Calculated properties

HSE12s run on W3Ta5 (R32) finished: theoretical E_gap = 0.00 eV
SG4 run on Sn2Pd2Y (100) surface (P4/nmm), 6.6 Å film finished: theoretical E_gap = 0.00 eV
rev-vdW-DF2 run on Mo4V (C2/m) finished: near-Fermi-level density of states (DOS, window half-width ≈ 0.2 eV) = 0.542 states/eV per atom
rVV10 run on WTaS4 (Pmmn), sheet, 1 layer finished: near-Fermi-level density of states (DOS, window half-width ≈ 0.2 eV) = 0.430 states/eV per atom
PBEsol run on rock-salt PbSe (Fm-3m), neutral Se vacancy, 32-atom cell, Pb-rich (remark: doubtful) finished: formation energy = 1.25 eV
PBEsol+DMFT run on FeNb3Zr2 (R-3m) finished: max. long-lived d moment (PM state) = 0.141 μ_B, largest instantaneous d-shell moment m_inst = 1.829 μ_B, quasiparticle mass enhancement factor m*/mb = 1.130
PET-MAD-S 1.6 (machine-learned potential) run on In4AlP2Sb3 (C2) finished: lowest zone-centre optic mode frequency (negative when imaginary) = 54.68 1/cm
r²SCAN run on Cr4N (Fdd2), (010) surface, 9.2 Å film finished: workfunction = 3.77 eV
HSE06 run on CuPAsN (C2) finished: near-Fermi-level density of states (DOS, window half-width ≈ 0.4 eV) = 0.022 states/eV per atom
HSE06 run on Cd2ZnSSe2 (P3m1), neutral Cd-on-Zn antisite (next to 1 S and 3 Se), 36-atom cell, from the pure elements (remark: doubtful: it includes the strain energy of another functional's geometry) finished: formation energy = 0.21 eV
PBEsol+SOC run on Sn2Pb3Se2Te3 (110) surface (C2/m), 8.3 Å film (remark: doubtful: it includes the strain energy of another functional's geometry) finished: specific surface energy = 0.39 J m⁻²
r²SCAN run on Au4Ni (110) surface (I4/m), 8.9 Å film finished: near-Fermi-level density of states (DOS, window half-width ≈ 0.2 eV) = 0.540 states/eV per atom
B3PW91 run on Cr2AgScO8 (I-4m2) finished: theoretical E_gap = 2.35 eV
r2SCAN+D3(BJ) run on AgCsC2 (P42/mmc) finished: theoretical largest Eg near the Fermi energy = 2.646 eV, theoretical HOMO-LUMO gap = 2.646 eV
SCAN+rVV10 run on Fe2HfBa3O9 (P-3m1), neutral O interstitial, 30-atom cell, from the pure elements (remark: doubtful: it includes the strain energy of another functional's geometry) finished: formation energy = 0.94 eV
LDA run on GaZn3Ca (I4mm), Sn replacing Ga, 1 in 5 (remark: doubtful: it includes the strain energy of another functional's geometry) finished: energy of substitution = 0.20 eV
r²SCAN run on HfCuTlS3 (Cmcm) finished: ΔHf = -1.19 eV/atom
r²SCAN run on Cd2Zn4S2TeSe3 (C2) finished: atomic volume = 22.0 A^3/atom
r²SCAN run on GaPt2Sc2 (Immm), Ge replacing Ga, 1 in 6 finished: near-Fermi-level density of states (DOS, window half-width ≈ 0.4 eV) = 0.610 states/eV per atom
r2SCAN+rVV10 run on FeTeO3F (P21/c), neutral interstitial Cu atom, 48-atom cell (remark: not the ground state) finished: total spin magnetic moment of the cell = 39 μ_B, maximum local spin moment = 4.048 μ_B
HSE06 run on HgPtCs2Br6 (100) surface (I4/mmm), 11.7 Å film finished: theoretical E_gap = 2.14 eV
r2SCAN+D3(BJ)-ATM run on Pt4S4Se3Te (Pm), neutral Pt vacancy (site 3 of 4), 24-atom cell, from the pure elements (remark: doubtful: it includes the strain energy of another functional's geometry) finished: formation energy = 2.72 eV
HSE06 run on SnKF3 (10-11) surface (R-3), 21.4 Å film finished: electron affinity χ = 1.04 eV
PET-OMAD-S (machine-learned potential) run on BiInMg14 (P4/mmm), neutral Mg interstitial, 32-atom cell, from the pure elements finished: formation energy = 1.81 eV